compound; symmetry; system; method; remark; result
wurtzite zinc(II) oxide; P63mc, #186; magnesium–silicon complex (Mg_Zn–Si_Zn), charge +2, Cs symmetry, local vibrational mode: the highest of 9 found about its light atoms; r²SCAN; "its lab check passed, but had no case like this; further local modes may be missing"; "mode frequency (harmonic) 836 cm⁻¹; harmonic wavenumber for ²⁸Si → ³⁰Si isotopic substitution at the Si atom of the defect 823 cm⁻¹"
aqueous oxidation of the SiH2-Si back bond at an edge site of an H-capped Si10 cluster modelling silicon (100), by peracetic acid with HF; -; +3 explicit H2O, [preassociated etchant] = 1 M, stepwise oxidation; ωB97M-V/C-PCM//B3LYP-D4; "this method missed its lab check; the change with temperature is unreliable"; common logarithm of the transition-state theory (TST) rate per bond per second with 1 molar pre-associated etchant at 80 °C -8.4
the gas-phase reaction Ru(C2H5)Cp(CO)2 + Si(NH2)(OSiH3)3 → Ru(NHSi(OSiH3)3)Cp(CO)2 + C2H6; -; "second reactant: a molecular model of an amino group on oxide; surface modeled: silicon oxynitride"; r²SCAN-D4//ωB97X-D3(BJ); not checked against measurements; ΔrH(298 K) -2.0 kJ/mol
N dangling bond (backed by two Si) with added F near the interface of nitrided SiO2 on Si0.75Ge0.25(110) strained to Si; -; in the Si0.75Ge0.25, 0.2 Å away from interface 2; r²SCAN; "one site in one model; the defect moves or rebonds away from this site; the site was built around H, so may be tight; a lower structure may be missing; not checked against measurements"; "ΔE_rxn for passivation at EF = (EC + EV)/2 of Si0.75Ge0.25 (molecular F2 reservoir, negative = exothermic) -0.28 eV; reaction energy for defect + HF → passivated defect + 1/2 H2 (negative if exothermic), Fermi level at midgap of Si0.75Ge0.25 2.54 eV"
missing O atom with N added, near the boundary of amorphous SiO2 on amorphous InGaZnO4; -; 6.3 angstroms inside the InGaZnO4 (amorphous) from interface 2; HSE; "one site in one model; its depth differs with its charge"; "net spin moment, q = +4 1 μ_B; minimum bond length at the N atom (N–O bond), charge state +4 1.283 Å; partial charge of the nitrogen atom from intrinsic atomic orbitals, charge state +4 -0.03 e; largest Hirshfeld atomic magnetic moment, on N, in charge state +4 0.49 μ_B"
amorphous In-Ga-Zn oxide (In:Ga:Zn = 2:1:3); -; "O atom (of a hydroxyl; neighbours Zn at 2.05 Å (which has 4 O), In at 2.20 Å (6 O), In at 2.50 Å (6 O); H at 0.970 Å; 0.97 Å from the defect) at interstitial H (charge +1; as a hydroxyl; nearest metals Zn at 2.4 Å, In at 2.5 Å, Zn at 2.7 Å, In at 2.7 Å and Ga at 3.0 Å), 1 eV broadening, energy scale calibrated to ZnO's measured peak"; LAK with a full core hole on r²SCAN geometries; "not checked against measurements; a learned potential made the glass; includes a lasting rearrangement of the glass"; "absolute height of the 1st of 2 peaks in the oxygen K-edge absorption spectrum 1.39 Mb; X-ray absorption cross-section σ at the 2nd of 2 O K-edge peaks 0.74 Mb"
B on Si's site with added H near the interface of SiO2 on Si(001) (model 2); -; 2.8 Å into the Si from interface 1; HSE; "one site in one model; this method missed its lab check"; Fermi-contact term A_iso for Si-29, atom of highest spin density, q = -1 -142.5 MHz
21.7 O per nm² adsorbed on fully Cl-capped Ge(111) (one Cl on every topmost Ge); -; removal of one surface atom as GeO(g), surface area of 1.25 nm² per cell; r²SCAN+rVV10; "not checked against measurements; a rebuilt layer, which a real surface needn't reach; an upper bound"; removal energy of the most easily removed site found, with surface species providing any ligands 7.49 eV